DFT results

We ran PBEsol on Ru4Nb3Ge4 in Immm, no. 71 and found that its ΔE_f is -0.29 eV atom⁻¹.
When Ta2TiGe2 in P4/mbm, no. 127 is calculated with r2SCAN, the density of states within about 0.2 eV of the Fermi energy is 0.297 states/eV per atom.
We ran HSE12s+SOC on Au4HfScSi2 in Amm2, no. 38 (-2.4% biaxial (001) strain at constant perpendicular cell length) and found that its calculated energy band gap is 0.00 eV.
We ran rVV10 on C6H6 (benzene) in Pbca, no. 61 and found that its electron effective mass m* is 1.64 mₑ.